Calculated properties

We ran r²SCAN on LaCuAlSi₂ (space group I4̄m2) and found that its lattice parameter a is 4.122 angstrom and its c-axis lattice parameter is 10.68 angstrom. We ran r²SCAN on ScCu4In (space group F-43m) and found that its lattice parameter a is 7.015 angstrom.